* gaseous Ir(thd)(CO)2, name: dicarbonyl(2,2,6,6-tetramethyl-3,5-heptanedionato)iridium: binary-encounter-Bethe (BEB) theory on Hartree-Fock orbitals with an ωB97M-V threshold (remark: not checked against measurements; Hartree-Fock's electronic state may differ from DFT's) electron-impact ionization rate coefficient (Maxwellian electrons, kT = 2 eV) 8.1e-16 m³/s, electron-impact ionization rate coefficient (Maxwellian electrons, kT = 3 eV) 6.2e-15 m³/s, electron-impact ionization rate coefficient (Maxwellian electrons, kT = 5 eV) 4.2e-14 m³/s, electron-impact ionization rate coefficient (Maxwellian electrons, kT = 10 eV) 2.3e-13 m³/s
* gaseous SnMe(NH2)3, name: triamido(methyl)tin: binary-encounter-Bethe (BEB) theory on Hartree-Fock orbitals with an ωB97M-V threshold (remark: not checked against measurements) electron-impact ionization rate coefficient (Maxwellian electrons, kT = 2 eV) 3.8e-16 m³/s, electron-impact ionization rate coefficient (Maxwellian electrons, kT = 3 eV) 3e-15 m³/s, electron-impact ionization rate coefficient (Maxwellian electrons, kT = 5 eV) 1.9e-14 m³/s, electron-impact ionization rate coefficient (Maxwellian electrons, kT = 10 eV) 9.8e-14 m³/s
* gaseous MoCp(OH)2, name: (cyclopentadienyl)dihydroxomolybdenum: binary-encounter-Bethe (BEB) theory on Hartree-Fock orbitals with an ωB97M-V threshold (remark: not checked against measurements; Hartree-Fock's electronic state may differ from DFT's; a ground state's spin is unsure) electron-impact ionization rate coefficient (Maxwellian electrons, kT = 2 eV) 9.5e-16 m³/s, electron-impact ionization rate coefficient (Maxwellian electrons, kT = 3 eV) 5.4e-15 m³/s, electron-impact ionization rate coefficient (Maxwellian electrons, kT = 5 eV) 2.8e-14 m³/s, electron-impact ionization rate coefficient (Maxwellian electrons, kT = 10 eV) 1.3e-13 m³/s
* gaseous AlMe3(AsH3), name: (arsine)trimethylaluminium: binary-encounter-Bethe (BEB) theory on Hartree-Fock orbitals with an ωB97M-V threshold (remark: not checked against measurements) electron-impact ionization rate coefficient (Maxwellian electrons, kT = 2 eV) 5.8e-16 m³/s, electron-impact ionization rate coefficient (Maxwellian electrons, kT = 3 eV) 4.4e-15 m³/s, electron-impact ionization rate coefficient (Maxwellian electrons, kT = 5 eV) 2.7e-14 m³/s, electron-impact ionization rate coefficient (Maxwellian electrons, kT = 10 eV) 1.3e-13 m³/s
* gaseous ZnH(SH), name: hydrido(sulfanyl)zinc: binary-encounter-Bethe (BEB) theory on Hartree-Fock orbitals with an ωB97M-V threshold (remark: not checked against measurements) electron-impact ionization rate coefficient (Maxwellian electrons, kT = 2 eV) 2.8e-16 m³/s, electron-impact ionization rate coefficient (Maxwellian electrons, kT = 3 eV) 2.2e-15 m³/s, electron-impact ionization rate coefficient (Maxwellian electrons, kT = 5 eV) 1.3e-14 m³/s, electron-impact ionization rate coefficient (Maxwellian electrons, kT = 10 eV) 5.9e-14 m³/s
* gaseous MoF2Cl4, name: tetrachlorodifluoromolybdenum: binary-encounter-Bethe (BEB) theory on Hartree-Fock orbitals with an ωB97M-V threshold (remark: not checked against measurements; Hartree-Fock's electronic state may differ from DFT's) electron-impact ionization rate coefficient (Maxwellian electrons, kT = 2 eV) 1.5e-16 m³/s, electron-impact ionization rate coefficient (Maxwellian electrons, kT = 3 eV) 1.8e-15 m³/s, electron-impact ionization rate coefficient (Maxwellian electrons, kT = 5 eV) 1.5e-14 m³/s, electron-impact ionization rate coefficient (Maxwellian electrons, kT = 10 eV) 9.5e-14 m³/s
* gaseous SnEt3Cl, name: chlorotriethyltin: binary-encounter-Bethe (BEB) theory on Hartree-Fock orbitals with an ωB97M-V threshold (remark: not checked against measurements) electron-impact ionization rate coefficient (Maxwellian electrons, kT = 2 eV) 5.9e-16 m³/s, electron-impact ionization rate coefficient (Maxwellian electrons, kT = 3 eV) 4.8e-15 m³/s, electron-impact ionization rate coefficient (Maxwellian electrons, kT = 5 eV) 3.1e-14 m³/s, electron-impact ionization rate coefficient (Maxwellian electrons, kT = 10 eV) 1.7e-13 m³/s
* gaseous Ir(O2CH), name: (formato)iridium: binary-encounter-Bethe (BEB) theory on Hartree-Fock orbitals with an ωB97M-V threshold (remark: not checked against measurements; Hartree-Fock's electronic state may differ from DFT's; a ground state's spin is unsure) electron-impact ionization rate coefficient (Maxwellian electrons, kT = 2 eV) 3.4e-16 m³/s, electron-impact ionization rate coefficient (Maxwellian electrons, kT = 3 eV) 2.5e-15 m³/s, electron-impact ionization rate coefficient (Maxwellian electrons, kT = 5 eV) 1.5e-14 m³/s, electron-impact ionization rate coefficient (Maxwellian electrons, kT = 10 eV) 7.5e-14 m³/s
* gaseous IrClBr, name: bromochloroiridium: binary-encounter-Bethe (BEB) theory on Hartree-Fock orbitals with an ωB97M-V threshold (remark: not checked against measurements; Hartree-Fock's electronic state may differ from DFT's) electron-impact ionization rate coefficient (Maxwellian electrons, kT = 2 eV) 2.3e-16 m³/s, electron-impact ionization rate coefficient (Maxwellian electrons, kT = 3 eV) 2.2e-15 m³/s, electron-impact ionization rate coefficient (Maxwellian electrons, kT = 5 eV) 1.5e-14 m³/s, electron-impact ionization rate coefficient (Maxwellian electrons, kT = 10 eV) 8.2e-14 m³/s
* gaseous Os(OH), name: hydroxoosmium: binary-encounter-Bethe (BEB) theory on Hartree-Fock orbitals with an ωB97M-V threshold (remark: not checked against measurements; its ionization threshold is unsure; Hartree-Fock's electronic state may differ from DFT's) electron-impact ionization rate coefficient (Maxwellian electrons, kT = 2 eV) 4.1e-16 m³/s, electron-impact ionization rate coefficient (Maxwellian electrons, kT = 3 eV) 2.6e-15 m³/s, electron-impact ionization rate coefficient (Maxwellian electrons, kT = 5 eV) 1.4e-14 m³/s, electron-impact ionization rate coefficient (Maxwellian electrons, kT = 10 eV) 6e-14 m³/s
* gaseous AlCpH, name: (cyclopentadienyl)hydridoaluminium: binary-encounter-Bethe (BEB) theory on Hartree-Fock orbitals with an ωB97M-V threshold (remark: not checked against measurements) electron-impact ionization rate coefficient (Maxwellian electrons, kT = 2 eV) 1.5e-15 m³/s, electron-impact ionization rate coefficient (Maxwellian electrons, kT = 3 eV) 7.1e-15 m³/s, electron-impact ionization rate coefficient (Maxwellian electrons, kT = 5 eV) 3.1e-14 m³/s, electron-impact ionization rate coefficient (Maxwellian electrons, kT = 10 eV) 1.2e-13 m³/s
* gaseous ZrMe2, name: dimethylzirconium: binary-encounter-Bethe (BEB) theory on Hartree-Fock orbitals with an ωB97M-V threshold (remark: not checked against measurements; Hartree-Fock's electronic state may differ from DFT's; a ground state's spin is unsure) electron-impact ionization rate coefficient (Maxwellian electrons, kT = 2 eV) 1.6e-15 m³/s, electron-impact ionization rate coefficient (Maxwellian electrons, kT = 3 eV) 7.1e-15 m³/s, electron-impact ionization rate coefficient (Maxwellian electrons, kT = 5 eV) 3e-14 m³/s, electron-impact ionization rate coefficient (Maxwellian electrons, kT = 10 eV) 1.1e-13 m³/s
* gaseous MnMe, name: methylmanganese: binary-encounter-Bethe (BEB) theory on Hartree-Fock orbitals with an ωB97M-V threshold (remark: not checked against measurements; Hartree-Fock's electronic state may differ from DFT's; a ground state's spin is unsure) electron-impact ionization rate coefficient (Maxwellian electrons, kT = 2 eV) 9.4e-16 m³/s, electron-impact ionization rate coefficient (Maxwellian electrons, kT = 3 eV) 4.3e-15 m³/s, electron-impact ionization rate coefficient (Maxwellian electrons, kT = 5 eV) 1.8e-14 m³/s, electron-impact ionization rate coefficient (Maxwellian electrons, kT = 10 eV) 6.8e-14 m³/s
* gaseous Ga(OH), name: hydroxogallium: binary-encounter-Bethe (BEB) theory on Hartree-Fock orbitals with an ωB97M-V threshold (remark: not checked against measurements) electron-impact ionization rate coefficient (Maxwellian electrons, kT = 2 eV) 1.8e-16 m³/s, electron-impact ionization rate coefficient (Maxwellian electrons, kT = 3 eV) 1.3e-15 m³/s, electron-impact ionization rate coefficient (Maxwellian electrons, kT = 5 eV) 7.6e-15 m³/s, electron-impact ionization rate coefficient (Maxwellian electrons, kT = 10 eV) 3.6e-14 m³/s
* gaseous WCl2Br2, name: dibromodichlorotungsten: binary-encounter-Bethe (BEB) theory on Hartree-Fock orbitals with an ωB97M-V threshold (remark: not checked against measurements; Hartree-Fock's electronic state may differ from DFT's) electron-impact ionization rate coefficient (Maxwellian electrons, kT = 2 eV) 5.2e-16 m³/s, electron-impact ionization rate coefficient (Maxwellian electrons, kT = 3 eV) 3.9e-15 m³/s, electron-impact ionization rate coefficient (Maxwellian electrons, kT = 5 eV) 2.5e-14 m³/s, electron-impact ionization rate coefficient (Maxwellian electrons, kT = 10 eV) 1.3e-13 m³/s
* gaseous GaMe(OAc), name: (acetato)(methyl)gallium: binary-encounter-Bethe (BEB) theory on Hartree-Fock orbitals with an ωB97M-V threshold (remark: not checked against measurements) electron-impact ionization rate coefficient (Maxwellian electrons, kT = 2 eV) 4.1e-16 m³/s, electron-impact ionization rate coefficient (Maxwellian electrons, kT = 3 eV) 2.5e-15 m³/s, electron-impact ionization rate coefficient (Maxwellian electrons, kT = 5 eV) 1.5e-14 m³/s, electron-impact ionization rate coefficient (Maxwellian electrons, kT = 10 eV) 7.8e-14 m³/s
* gaseous TiH2F, name: fluorodihydridotitanium: binary-encounter-Bethe (BEB) theory on Hartree-Fock orbitals with an ωB97M-V threshold (remark: not checked against measurements; Hartree-Fock's electronic state may differ from DFT's; an electronic state is unsure) electron-impact ionization rate coefficient (Maxwellian electrons, kT = 2 eV) 1.7e-16 m³/s, electron-impact ionization rate coefficient (Maxwellian electrons, kT = 3 eV) 1.3e-15 m³/s, electron-impact ionization rate coefficient (Maxwellian electrons, kT = 5 eV) 7.7e-15 m³/s, electron-impact ionization rate coefficient (Maxwellian electrons, kT = 10 eV) 3.8e-14 m³/s
* gaseous SiMe(NEt2), name: (diethylamido)(methyl)silicon: binary-encounter-Bethe (BEB) theory on Hartree-Fock orbitals with an ωB97M-V threshold (remark: not checked against measurements) electron-impact ionization rate coefficient (Maxwellian electrons, kT = 2 eV) 8.6e-16 m³/s, electron-impact ionization rate coefficient (Maxwellian electrons, kT = 3 eV) 5.2e-15 m³/s, electron-impact ionization rate coefficient (Maxwellian electrons, kT = 5 eV) 2.9e-14 m³/s, electron-impact ionization rate coefficient (Maxwellian electrons, kT = 10 eV) 1.4e-13 m³/s
* gaseous SiF2(OEt), name: ethoxodifluorosilicon: binary-encounter-Bethe (BEB) theory on Hartree-Fock orbitals with an ωB97M-V threshold (remark: not checked against measurements) electron-impact ionization rate coefficient (Maxwellian electrons, kT = 2 eV) 1.4e-16 m³/s, electron-impact ionization rate coefficient (Maxwellian electrons, kT = 3 eV) 1.2e-15 m³/s, electron-impact ionization rate coefficient (Maxwellian electrons, kT = 5 eV) 8.6e-15 m³/s, electron-impact ionization rate coefficient (Maxwellian electrons, kT = 10 eV) 5.5e-14 m³/s
* gaseous Si(NiPr2), name: (diisopropylamido)silicon: binary-encounter-Bethe (BEB) theory on Hartree-Fock orbitals with an ωB97M-V threshold (remark: not checked against measurements) electron-impact ionization rate coefficient (Maxwellian electrons, kT = 2 eV) 1.8e-15 m³/s, electron-impact ionization rate coefficient (Maxwellian electrons, kT = 3 eV) 8.1e-15 m³/s, electron-impact ionization rate coefficient (Maxwellian electrons, kT = 5 eV) 3.7e-14 m³/s, electron-impact ionization rate coefficient (Maxwellian electrons, kT = 10 eV) 1.6e-13 m³/s
* gaseous Al(tBu), name: (tert-butyl)aluminium: binary-encounter-Bethe (BEB) theory on Hartree-Fock orbitals with an ωB97M-V threshold (remark: not checked against measurements) electron-impact ionization rate coefficient (Maxwellian electrons, kT = 2 eV) 1.3e-15 m³/s, electron-impact ionization rate coefficient (Maxwellian electrons, kT = 3 eV) 6.4e-15 m³/s, electron-impact ionization rate coefficient (Maxwellian electrons, kT = 5 eV) 3e-14 m³/s, electron-impact ionization rate coefficient (Maxwellian electrons, kT = 10 eV) 1.2e-13 m³/s
* gaseous BCl2(OtBu), name: (tert-butoxy)dichloroborane: binary-encounter-Bethe (BEB) theory on Hartree-Fock orbitals with an ωB97M-V threshold (remark: not checked against measurements) electron-impact ionization rate coefficient (Maxwellian electrons, kT = 2 eV) 2e-16 m³/s, electron-impact ionization rate coefficient (Maxwellian electrons, kT = 3 eV) 2.2e-15 m³/s, electron-impact ionization rate coefficient (Maxwellian electrons, kT = 5 eV) 1.8e-14 m³/s, electron-impact ionization rate coefficient (Maxwellian electrons, kT = 10 eV) 1.1e-13 m³/s
* gaseous CrO, name: chromium monoxide: binary-encounter-Bethe (BEB) theory on Hartree-Fock orbitals with an ωB97M-V threshold (remark: not checked against measurements; Hartree-Fock's electronic state may differ from DFT's) electron-impact ionization rate coefficient (Maxwellian electrons, kT = 2 eV) 3.3e-16 m³/s, electron-impact ionization rate coefficient (Maxwellian electrons, kT = 3 eV) 1.8e-15 m³/s, electron-impact ionization rate coefficient (Maxwellian electrons, kT = 5 eV) 8.8e-15 m³/s, electron-impact ionization rate coefficient (Maxwellian electrons, kT = 10 eV) 3.7e-14 m³/s
* gaseous AlCl(OtBu), name: (tert-butoxo)chloroaluminium: binary-encounter-Bethe (BEB) theory on Hartree-Fock orbitals with an ωB97M-V threshold (remark: not checked against measurements) electron-impact ionization rate coefficient (Maxwellian electrons, kT = 2 eV) 4.5e-16 m³/s, electron-impact ionization rate coefficient (Maxwellian electrons, kT = 3 eV) 3.3e-15 m³/s, electron-impact ionization rate coefficient (Maxwellian electrons, kT = 5 eV) 2.2e-14 m³/s, electron-impact ionization rate coefficient (Maxwellian electrons, kT = 10 eV) 1.2e-13 m³/s